Calculations on a sheet of SbBO3 in P-1 (2 layers) with r2SCAN+D3(BJ) yield an ionization potential of 6.08 eV.

Calculations on ordered NbW0.2Mo0.8 in P4/mmm, tetragonal with rev-vdW-DF2 (remark: doubtful: it includes the strain energy of another functional's geometry) yield a formation energy of -0.11 eV/atom.

Calculations on a neutral Mg antisite on the Ni site (Mg_Ni) in MgNiO3 in R-3, rhombohedral (40-atom cell) with LDA yield a net spin moment of the cell of 2 μB and a largest spin moment on one atom of 0.244 μB.

Calculations on Lu3NiGa2InGe2 in Amm2, orthorhombic with HSE yield a calculated band gap of 0.00 eV.

With MACE-MPA-0 (machine-learned potential), we obtain for Ga replacing W (Ga_W) in WAs2 in C2/m, monoclinic (1 in 12) a substitution energy of 1.28 eV.

With r²SCAN, we obtain for the (100) surface of Nb2CuSi2 in Immm (5.5 Å film) a density of states within about 0.2 eV of the Fermi level of 1.031 states/eV per atom.

Calculations on W replacing Cr (W_Cr) in Ba3Cr2O8 in R-3m, rhombohedral (1 in 4) with vdW-DF2 yield a density of states within about 0.4 eV of the Fermi level of 0.300 states/eV per atom, a spin polarisation near the Fermi level of 99.74 %, a net spin moment of the cell of 4 μB and a largest spin moment on one atom of 1.204 μB.

Calculations on YSi2 in P6/mmm, hexagonal with r2SCAN-L yield a density of states within about 0.4 eV of the Fermi level of 0.526 states/eV per atom.